First-principles data

- a-InGaZnO4 (low density, 5.53 g/cc), In atom (neighbours O at 2.09, 2.15, 2.17, 2.19, 2.20 and 2.49 Å; nearest metal In at 3.25 Å; 2.77 Å from the defect) at interstitial H (charge +1; as a hydroxyl; nearest metals In at 2.6 Å, Zn at 2.7 Å, In at 2.8 Å, Ga at 3.0 Å and In at 3.1 Å): HSE06 ΔSCF on r2SCAN geometries (remark: not checked against measurements; a learned potential made the glass; without the cell's charged background, about 0.2 eV higher per unit of positive charge) In 3d core-level binding energy shift relative to the In average in the defect-free film -0.07 eV